HSE06 predicts that orthorhombic NaLi2Nb3Rh3In3 (#44) has a Na–neighbour distance averaged over the 8 closest atoms of 2.782 Å.